At the r2SCAN level, AmCaRa2O6 (P2_1/c, monoclinic) shows an energy of formation of -2.83 eV per atom.
According to r2SCAN, Hf4C2AsSe (P-6m2, hexagonal) has an energy of formation of -1.21 eV per atom.
According to r2SCAN+rVV10, TlLuGeS3 (P21/m) has an energy of formation of -1.20 eV per atom.
At the r2SCAN+rVV10 level, Ca3Na2Cl8 (C2/m, monoclinic) shows an energy of formation of -2.57 eV per atom.
According to r2SCAN+U, PaNiF6 (Fm-3m, cubic) has an energy of formation of -3.42 eV per atom.
According to r2SCAN, Au2AgNiBa8 (P2/m, monoclinic) has an energy of formation of -0.30 eV per atom.
According to r2SCAN, La2Ir3PtGe4 (P-4m2) has an energy of formation of -0.88 eV per atom.
At the r2SCAN level, LiCaNp2O8 (C2/m) shows an energy of formation of -2.87 eV per atom.
At the r2SCAN+U level, CaMg14TiO16 (P4/mmm) shows an energy of formation of -2.98 eV per atom.
At the r2SCAN level, AlMgCsH6 (Imma, orthorhombic) shows an energy of formation of -0.29 eV per atom.
According to r2SCAN+rVV10, C14H13CoNO7 (P-1, triclinic) has an energy of formation of -0.47 eV per atom.
At the r2SCAN level, AgRhO2 (P63/mmc) shows an energy of formation of -0.72 eV per atom.
According to r2SCAN, Mn3CrW2 (R-3m, rhombohedral) has an energy of formation of 0.16 eV per atom.
According to r2SCAN+rVV10, Ag3K4Br10 (I4/mmm, tetragonal) has an energy of formation of -1.10 eV per atom.
At the r2SCAN level, CuSe2O5 (P21/c) shows an energy of formation of -0.77 eV per atom.
At the r2SCAN level, K4(H3PO4)(HSO4)2(SO4) (P1) shows an energy of formation of -1.75 eV per atom.